{"formula": "hexagonal osmium", "sg": "P63/mmc, hexagonal", "case": "interstitial N (N_i) diffusion, at the highest-energy transition state for diffusion along [001], N coordinated by 3 Os", "xc": "r2SCAN", "shortest N-Os interatomic distance [Å]": 1.84, "N offset from the nearest ideal Os position [Å]": 1.58, "nitrogen hopping distance [Å]": 2.13}